{"compound": "scandium aluminum silicide (Sc2AlSi2)", "space_group": "#71", "method": "optB86b-vdW", "density of electronic states g(E) within roughly 0.2 eV on either side of the Fermi level [states/eV per atom]": 0.503}
{"compound": "InGaS3", "space_group": "Cmc21", "system": "+2.4% biaxial strain in the (010) plane, other dimensions held", "method": "rev-vdW-DF2", "m_e* [m0]": 0.17}